First-principles data

DFT-HSE06 run on CoFeO(PO4) (space group Pnma), (001) surface, ending in 2 O over Fe, from the bulk band edges finished: ionization potential = 7.2 eV
DFT-r2SCAN run on TiNbN2 (space group P4/mmm), dilute Al solute (remark: it replaces Nb; with a chemical potential of -1.65 eV for the replaced atom) finished: solution energy relative to the elemental solute = -2.02 eV
PBE0 run on cubic Sc2O3 (space group Ia-3), Zr on Sc's site next to a vacancy of Sc (remark: the host may rearrange around Zr_Sc–v_Sc(+1)) finished: E_bind ((Zr(Sc)–V(Sc))^{+} from Zr(Sc)^{+} + V(Sc)^{0}, energy cost of separating the pair) = 0.38 eV
DFT-r2SCAN run on Cs2PtH6(1 1 0) surface (space group Fm-3m), terminated by 2 H, with Cs2PtH2 beneath finished: height of occupied surface states above the valence-band maximum (VBM) = 0.29 eV, mean in-plane tensile surface stress = 0.1 N/m
r2SCAN+rVV10 run on C10H12Cl2CuN4O2 (space group P-1), neutral C vacancy, 2i, frac. coords. 0.08 0.16 0.7, μ_C at the C-rich limit finished: formation energy without structural relaxation = 7.55 eV, Δμ_tot = 0.0 μ_B
DFT-HSE06 run on CsSbH2Cl8 (space group P-1), Ba on Cs's site (remark: further charges may be stable) finished: (+/0) CTL above the VBM = 2.62 eV, (+/0) CTL below the CBM = 0.78 eV, (0/-) CTL above the VBM = 2.97 eV, (0/-) CTL below the CBM = 0.42 eV
r2SCAN+rVV10 with HSE06 band edges run on TlGeS2 (space group Pnma), Cl incorporated on the S sublattice, 4c site (0.01, 0.25, 0.92), most favorable growth conditions for this defect finished: defect formation energy ΔH_D,q (q = +1, E_F = E_V) = -0.50 eV, defect formation energy ΔH_D,q (q = -1, E_F = E_V) = 1.94 eV
DFT-r2SCAN run on ScZrN2 (space group P4/mmm), neutral Zr vacancy, zirconium chemical potential at its upper limit finished: formation energy without structural relaxation = 5.44 eV, Δμ_tot = 0.0 μ_B